Simulation summary

| crystal | symmetry | case | theory | calculated smallest direct gap [eV] | energy relative to the unstrained cell [meV/atom] | mean in-plane stress, positive in tension [GPa] |
|---|---|---|---|---|---|---|
| magnesium boron nitride | P63/mmc | (10-10) in-plane biaxial strain of +1.6% | HSE06 hybrid DFT | 2.580 | 3.842 | 3.074 |